{"compound": "first intermediate in the aqueous cleavage of the Si-Si bond of Si(OH)-Si at a corner of a ten-atom cage cut from silicon and capped with H, as on a (111) face (a cluster model of silicon) by F⁻ with NH4⁺", "system": "3 further explicit waters, etchant at 1 mol/L, its parts already together, associative path; at this point: adduct", "method": "B3LYP-D4/C-PCM", "silicon–silicon separation along the bond to the leaving group [Å]": 2.503, "new Si–F bond length [Å]": 1.832, "angle between the newly formed bond and the leaving-group bond [deg]": 175}
{"compound": "second transition state in the aqueous oxidation of the Si-Si bond of SiH2-SiH2 in the ring SiH2(SiH2)4 (a cluster model of amorphous silicon) by peracetic acid", "system": "3 further explicit waters, etchant at 1 mol/L, multistep oxidation; at this point: Si-O forms, Si-Si breaks, O-O breaks and H transfer", "method": "B3LYP-D4/C-PCM", "silicon–silicon separation along the bond to the leaving group [Å]": 2.413, "imaginary-mode frequency ν_i (magnitude) [cm^-1]": 467}
{"compound": "the first intermediate in the aqueous cleavage of the Si-Si bond of SiH3-SiH3 (a cluster model of silicon) by OH⁻", "system": "6 further explicit waters, etchant at 1 mol/L, associative path; at this point: adduct", "method": "B3LYP-D4/C-PCM", "silicon–silicon separation along the bond to the leaving group [Å]": 2.354, "new Si–O bond length [Å]": 1.903, "angle between the newly formed bond and the leaving-group bond [deg]": 95}
{"compound": "second transition state in the aqueous oxidation of the Si-Si bond of SiH(NH2)2-SiH3 (a cluster model of silicon-rich nitride) by peracetic acid", "system": "3 further explicit waters, etchant at 1 mol/L, multistep oxidation; at this point: 2 Si-O bonds form, Si-Si breaks and O-O breaks", "method": "B3LYP-D4/C-PCM", "silicon–silicon separation along the bond to the leaving group [Å]": 2.456, "imaginary-mode frequency ν_i (magnitude) [cm^-1]": 476, "forming Si–O bond distance [Å]": 2.867, "entering group–reaction centre–leaving group angle [deg]": 99}
{"compound": "first transition state in the aqueous cleavage of the Si-Si bond of Si(OH)3-SiH2BH3⁻ (a cluster model of boron-doped silicon) by water", "system": "3 further explicit waters, in pure water, associative path; at this point: Si-O forms and 2 H transfers", "method": "B3LYP-D4/C-PCM", "silicon–silicon separation along the bond to the leaving group [Å]": 2.369, "imaginary-mode frequency ν_i (magnitude) [cm^-1]": 589, "forming Si–O bond distance [Å]": 1.871, "entering group–reaction centre–leaving group angle [deg]": 91}
{"compound": "second intermediate in the aqueous cleavage of the Si-Si bond of SiF2-Si on an edge of a ten-atom cage cut from silicon and capped with H, as on a (100) face (a cluster model of silicon) by NH2O⁻", "system": "3 further explicit waters, etchant at 1 mol/L, associative path; at this point: adduct", "method": "B3LYP-D4/C-PCM", "silicon–silicon separation along the bond to the leaving group [Å]": 2.449}